O5RbSc3 [Pnma, No. 62] / r²SCAN / energy above the convex hull: 0.0 meV/atom / atomization energy per atom: 6.47 eV per atom / theoretical density: 3.97 g cm⁻³
Ba8P5 [C2/m] / r2SCAN+rVV10 / shortest Ba–P distance: 3.06 Å